Sc6NiSb2 (P-62m); DFT-r2SCAN; magnetic moment 0.5 μ_B/atom
iron trialuminide (Cmcm); DFT-r2SCAN; magnetic moment 0.0 μ_B/atom
Rb3Bi2USe6 (C2/m); r2SCAN+rVV10; magnetic moment 0.0 μ_B/atom
Mn2PtGe (P4/mmm); DFT-r2SCAN; magnetic moment 0.0 μ_B/atom
V3Au2 (I4/mmm); DFT-r2SCAN; magnetic moment 0.0 μ_B/atom
KCdNiCl6 (C2); r2SCAN+U+rVV10; magnetic moment 0.0 μ_B/atom
Ni(BF4)F (C2/c); r2SCAN+U; magnetic moment 0.0 μ_B/atom
K2CeBiSe4 (P2/m); r2SCAN+rVV10; magnetic moment 0.0 μ_B/atom
Cs3Ag2InF9 (P-3m1); DFT-r2SCAN; magnetic moment 0.1 μ_B/atom
monoclinic potassium chromium trifluoride; r2SCAN+U; magnetic moment 0.0 μ_B/atom
Y4SnSbN (Cmcm); r2SCAN+rVV10; magnetic moment 0.2 μ_B/atom
Zr8FeRh3 (C222); DFT-r2SCAN; magnetic moment 0.2 μ_B/atom
Y5Sb2Te2 (Cmce); r2SCAN+rVV10; magnetic moment 0.1 μ_B/atom
Fe2RhCu (I4/mmm); DFT-r2SCAN; magnetic moment 1.7 μ_B/atom
NaGaNpO5 (C2/c); DFT-r2SCAN; magnetic moment 0.0 μ_B/atom
Pt2FeGe (Fmmm); DFT-r2SCAN; magnetic moment 0.0 μ_B/atom
C5H9Br4FeN2 (P2_1); r2SCAN+rVV10; magnetic moment 0.0 μ_B/atom
CaMgNiF6 (P-31c); r2SCAN+U; magnetic moment 0.2 μ_B/atom
Zr3FeCo8 (R3m); DFT-r2SCAN; magnetic moment 1.1 μ_B/atom
NiFe5O8 (C2/m); r2SCAN+U; magnetic moment 0.4 μ_B/atom
La2CrNpS6 (P2_1/c); DFT-r2SCAN; magnetic moment 0.7 μ_B/atom
Ta2FeAl3 (P6_3/mmc); DFT-r2SCAN; magnetic moment 0.0 μ_B/atom
CeGdSi2Br2 (P3m1); r2SCAN+rVV10; magnetic moment 1.0 μ_B/atom
Ta2MoSeS5 (Cm); r2SCAN+rVV10; magnetic moment 0.0 μ_B/atom